Simulation summary

Compound	Space group	Functional	Remark	Result
Sn2Ni9Ta	P4/mmm, no. 123	DFT (r2SCAN)	-	resistivity times mean free path along worst axis 68.4 ×10⁻¹⁶ Ω m²
VNiAsO6	P-31c, no. 163	hybrid DFT (HSE06)	-	calculated least direct gap 2.77 eV
Na2HoTmSe4	P2/m	hybrid DFT (HSE06)	4f levels left out	calculated band gap 2.66 eV
Sr3Ni2Si3	Cmcm	DFT (r2SCAN)	-	resistivity times mean free path along worst axis 68.4 ×10⁻¹⁶ Ω m²
Ta2MoPt	P4/mmm	DFT (r2SCAN)	-	colour CIELAB (L*) 84; colour CIELAB (a*) 0.00; colour CIELAB (b*) 4; colour CIELAB (C*) 4
Zr4SnN3	P63/mmc	DFT (r2SCAN)	-	width of hyperbolic range 0.00 eV; mean interband ε2 from 800 to 2500 nm 40
W3FeLi4O12	P2, no. 3	r²SCAN+U	-	net moment 0.20 μB/atom
Cd2Cs2Se2S	C2/m, no. 12	r²SCAN+rVV10	-	distance to the next valence band 0.17 eV